Calculated properties

r2SCAN+rVV10 gives a-Si0.82Na0.12Ca0.06O1.76 (remark: a learned potential made the glass) a ρ of 2.36 g cm⁻³. r2SCAN+rVV10 predicts that a-Te0.39Ge0.28Sb0.27Se0.06 (remark: a learned potential made the glass) has a ρ of 5.66 g cm⁻³.